r²SCAN run on AcSeF (P63/mmc) finished: nearest-neighbour Ac–F distance = 2.52 angstrom, nearest-neighbour Ac–Se distance = 3.29 angstrom
r²SCAN+rVV10 run on Fr2NaGdCl6 (Fm-3m) finished: magnitude of the Gd spin magnetic moment with spin-orbit coupling = 6.91 μB, total spin moment (SOC included) = 6.97 μB per formula unit